Simulation summary

[PBEsol] tetragonal barium strontium niobium oxide BaSrNb₂O₆ [P4/mmm]: volume per atom = 13.3 A^3/atom